First-principles data

At the ωB97X-D3(BJ) level, the entrance-channel complex of the protolysis IrF6(g) + (CH3)3CNH2(g) → Ir((CH3)3CNH)F5(g) + HF(g) (spin-3/2 state) shows an entropy relative to the separated reactants at 298 K and 1 bar of -127.9 J/(mol K), a Hirshfeld charge of the first reactant fragment of -0.65 e and a fragment spin population of reactant 1 of 2.05.
At the ωB97X-D3(BJ) level, the precomplex for the vapor-phase conversion of MoCl5 and SiH3NHSiH3 into Mo(N(SiH3)2)Cl4 and HCl (doublet; second reactant: a molecular model of an imide bridge; surface modeled: silicon nitride) shows an entropy relative to the separated reactants at 298 K and 1 bar of -204.5 J/(mol K), a Hirshfeld charge of the first reactant fragment of -0.07 e and a fragment spin population of reactant 1 of 0.98.
According to ωB97X-D3(BJ), the TiI3···HI product complex formed by gas-phase abstraction from TiI4 by atomic hydrogen (total electron spin 1/2) has an entropy relative to the separated reactants at 298 K and 1 bar of -66.4 J/(mol K), a Hirshfeld charge of the first reactant fragment of -0.09 e and a fragment spin population of reactant 1 of 1.00.
According to ωB97X-D3(BJ), the reactant complex of the gas-phase ligand exchange RhCl(PF3)2 + SiH3N(CH3)2 → Rh(N(CH3)2)(PF3)2 + SiH3Cl (singlet) has an entropy relative to the separated reactants at 298 K and 1 bar of -204.9 J/(mol K) and a Hirshfeld charge of the first reactant fragment of -0.14 e.
At the ωB97X-D3(BJ) level, a ligand-exchange intermediate for InCl3(g) + BH3(g) → InHCl2(g) + BH2Cl(g) (2S+1 = 1, both reactant-side and product-side bonds present) shows an entropy relative to the separated reactants at 298 K and 1 bar of -128.7 J/(mol K), an indium–boron interatomic distance for the additional bond joining the reactants of 2.61 Å, a MBO of the extra In–B bond between the two reactants of 0.17 and a Hirshfeld charge of the first reactant fragment of 0.16 e.
At the ωB97X-D3(BJ) level, an intermediate of the gas-phase ligand exchange Mo(CH2CHCH2)Cp(CO)2 + AlH3 → MoH(CH2CHCH2)(CO)2 + AlH2Cp (2S+1 = 1, both reactant-side and product-side bonds present) shows an entropy relative to the separated reactants at 298 K and 1 bar of -153.6 J/(mol K), a molybdenum–aluminum interatomic distance for the additional bond joining the reactants of 2.58 Å, a MBO of the extra Mo–Al bond between the two reactants of 0.51, a molybdenum–hydrogen interatomic distance for the additional bond joining the reactants of 1.92 Å, a MBO of the extra Mo–H bond between the two reactants of 0.35 and a Hirshfeld charge of the first reactant fragment of 0.01 e.
At the ωB97X-D3(BJ) level, an intermediate of the gas-phase ligand exchange IrCl(CO)3 + BH3 → IrH(CO)3 + BH2Cl (singlet, with both the old and the new bonds) shows an entropy relative to the separated reactants at 298 K and 1 bar of -148.7 J/(mol K), an iridium–boron interatomic distance for the additional bond joining the reactants of 2.46 Å, a MBO of the extra Ir–B bond between the two reactants of 0.22 and a Hirshfeld charge of the first reactant fragment of 0.17 e.
According to ωB97X-D3(BJ), the product complex of the gas-phase abstraction MoCl4 + CH3 → MoCl3 + CH3Cl (quartet) has an entropy relative to the separated reactants at 298 K and 1 bar of -122.6 J/(mol K), a Hirshfeld charge of the first reactant fragment of -0.16 e and a fragment spin population of reactant 1 of 2.98.
According to ωB97X-D3(BJ), the reactant complex of the gas-phase reaction HN(CH3)2 + Si(OH)3(Si(OH)3) → SiH(OH)3 + Si(OH)3(N(CH3)2) (singlet; second reactant: a molecular model of an oxygen vacancy, which is an Si-Si bond; surface modeled: silica) has an entropy relative to the separated reactants at 298 K and 1 bar of -158.2 J/(mol K), a nitrogen–hydrogen interatomic distance for the additional bond joining the reactants of 1.71 Å, a MBO of the extra N–H bond between the two reactants of 0.13 and a Hirshfeld charge of the first reactant fragment of 0.13 e.
According to ωB97X-D3(BJ), a ligand-exchange intermediate for Al(CH3)2Cl(g) + BH3(g) → AlH(CH3)Cl(g) + BH2CH3(g) (2S+1 = 1, both reactant-side and product-side bonds present) has an entropy relative to the separated reactants at 298 K and 1 bar of -159.7 J/(mol K), an aluminum–boron interatomic distance for the additional bond joining the reactants of 2.13 Å, a MBO of the extra Al–B bond between the two reactants of 0.36 and a Hirshfeld charge of the first reactant fragment of 0.20 e.
At the ωB97X-D3(BJ) level, the product complex of the gas-phase ligand exchange AlCl3 + Al(N(CH3)2)3 → Al(N(CH3)2)Cl2 + Al(N(CH3)2)2Cl (singlet spin state) shows an entropy relative to the separated reactants at 298 K and 1 bar of -204.7 J/(mol K), an aluminum–nitrogen interatomic distance for the additional bond joining the reactants of 1.92 Å, a MBO of the extra Al–N bond between the two reactants of 0.72 and a Hirshfeld charge of the first reactant fragment of -0.24 e.
According to ωB97X-D3(BJ), the NbF5···CH3 pre-reaction complex for gas-phase abstraction leading to NbF4 + CH3F (total electron spin 1/2) has an entropy relative to the separated reactants at 298 K and 1 bar of -110.2 J/(mol K), a niobium–carbon interatomic distance for the additional bond joining the reactants of 2.80 Å, a MBO of the extra Nb–C bond between the two reactants of 0.37, a Hirshfeld charge of the first reactant fragment of -0.14 e and a fragment spin population of reactant 1 of 0.16.
According to ωB97X-D3(BJ), the encounter complex of HfI4 and SiH3OSiOSiH3 on the gas-phase pathway to Hf(SiI(OSiH3)2)I3 (singlet; second reactant: a molecular model of a twofold Si, which is a silylene; surface modeled: silica) has an entropy relative to the separated reactants at 298 K and 1 bar of -175.5 J/(mol K) and a Hirshfeld charge of the first reactant fragment of -0.01 e.
At the ωB97X-D3(BJ) level, the reactant complex of the gas-phase reaction Zr(N(CH3)2)4 + SiH3OH → Zr(N(CH3)2)3(OSiH3) + HN(CH3)2 (singlet; second reactant: a molecular model of a lone silanol, in its smallest model; surface modeled: silica) shows an entropy relative to the separated reactants at 298 K and 1 bar of -207.6 J/(mol K), a nitrogen–silicon interatomic distance for the additional bond joining the reactants of 1.98 Å, a MBO of the extra N–Si bond between the two reactants of 0.60 and a Hirshfeld charge of the first reactant fragment of 0.13 e.
At the ωB97X-D3(BJ) level, the encounter complex for gas-phase conversion of Rh(CH2CHCH2)(CO)2 and AlCl3 into RhCl(CO)2 and Al(CH2CHCH2)Cl2 by ligand exchange (singlet spin state) shows an entropy relative to the separated reactants at 298 K and 1 bar of -178.5 J/(mol K), a rhodium–aluminum interatomic distance for the additional bond joining the reactants of 2.47 Å, a MBO of the extra Rh–Al bond between the two reactants of 0.49 and a Hirshfeld charge of the first reactant fragment of 0.41 e.
According to ωB97X-D3(BJ), the encounter complex for gas-phase conversion of NbF5 and SiH(CH3)3 into NbHF4 and SiF(CH3)3 by ligand exchange (singlet spin state) has an entropy relative to the separated reactants at 298 K and 1 bar of -147.2 J/(mol K), a niobium–silicon interatomic distance for the additional bond joining the reactants of 3.38 Å, a MBO of the extra Nb–Si bond between the two reactants of 0.16 and a Hirshfeld charge of the first reactant fragment of -0.15 e.
At the ωB97X-D3(BJ) level, the reactant complex of the gas-phase ligand exchange MoH2Cp2 + AlI3 → MoHCp2I + AlHI2 (singlet spin state) shows an entropy relative to the separated reactants at 298 K and 1 bar of -185.5 J/(mol K), a molybdenum–aluminum interatomic distance for the additional bond joining the reactants of 2.75 Å, a MBO of the extra Mo–Al bond between the two reactants of 0.53, a hydrogen–aluminum interatomic distance for the additional bond joining the reactants of 2.00 Å, a MBO of the extra H–Al bond between the two reactants of 0.24 and a Hirshfeld charge of the first reactant fragment of 0.49 e.
According to ωB97X-D3(BJ), the reactant complex of the gas-phase oxidative addition Ru(CO)3 + NH3 → RuH(NH2)(CO)3 (singlet) has an entropy relative to the separated reactants at 298 K and 1 bar of -143.1 J/(mol K) and a Hirshfeld charge of the first reactant fragment of -0.25 e.
At the ωB97X-D3(BJ) level, an intermediate of the gas-phase reaction Al(CH3CH(CH3)O)(CH3)2 + Si(NH2)4 → Al(CH3)2(NH2) + Si(NH2)3(OCH(CH3)2) (singlet, with both the old and the new bonds; second reactant: a molecular model of an amino group; surface modeled: silicon nitride) shows an entropy relative to the separated reactants at 298 K and 1 bar of -212.1 J/(mol K) and a Hirshfeld charge of the first reactant fragment of 0.01 e.
According to ωB97X-D3(BJ), the HfF4···CH3 pre-reaction complex for gas-phase abstraction leading to HfF3 + CH3F (total electron spin 1/2) has an entropy relative to the separated reactants at 298 K and 1 bar of -109.1 J/(mol K), a hafnium–carbon interatomic distance for the additional bond joining the reactants of 2.84 Å, a MBO of the extra Hf–C bond between the two reactants of 0.25, a Hirshfeld charge of the first reactant fragment of -0.16 e and a fragment spin population of reactant 1 of 0.14.
At the ωB97X-D3(BJ) level, the reactant-side complex (gas-phase oxidative addition, Co(CO)3 + SiH2Cl2 → CoH(SiHCl2)(CO)3) (total electron spin 1/2) shows an entropy relative to the separated reactants at 298 K and 1 bar of -161.9 J/(mol K), a cobalt–chlorine interatomic distance for the additional bond joining the reactants of 2.20 Å, a MBO of the extra Co–Cl bond between the two reactants of 0.76, a Hirshfeld charge of the first reactant fragment of 0.27 e and a fragment spin population of reactant 1 of 1.04.
At the ωB97X-D3(BJ) level, the reactant complex of the gas-phase abstraction Ir(EtCp)(chd) + OH → Ir(cyclo[CH2CHCHCHCHCH])(EtCp) + H2O (doublet; chd: 1,3-cyclohexadiene) shows an entropy relative to the separated reactants at 298 K and 1 bar of -134.5 J/(mol K), an iridium–oxygen interatomic distance for the additional bond joining the reactants of 1.96 Å, a MBO of the extra Ir–O bond between the two reactants of 0.92, a Hirshfeld charge of the first reactant fragment of 0.20 e and a fragment spin population of reactant 1 of 0.83.
According to ωB97X-D3(BJ), the reactant complex of the gas-phase protolysis Rh(cod)Cp + HCOOH → Rh(HCOO)(cod) + CpH (singlet; cod: 1,5-cyclooctadiene) has an entropy relative to the separated reactants at 298 K and 1 bar of -164.5 J/(mol K) and a Hirshfeld charge of the first reactant fragment of 0.04 e.
At the ωB97X-D3(BJ) level, the product complex of the gas-phase reaction Ru(C2H5)Cp(CO)2 + Si(O)(OSiH3)3 → Ru(C2H4)Cp(CO)2 + Si(OH)(OSiH3)3 (doublet; second reactant: a molecular model of a non-bridging oxygen, which is an Si-O radical; surface modeled: silica) shows an entropy relative to the separated reactants at 298 K and 1 bar of -205.4 J/(mol K), a Hirshfeld charge of the first reactant fragment of 0.23 e and a fragment spin population of reactant 1 of 0.97.